DFT results

C$_{3}$H$_{12}$AlN in R3m (fixed C$_{3}$H$_{12}$GaN cell) was studied in r2SCAN+D3(BJ), where its effective mass of electrons equals 1.60 m₀.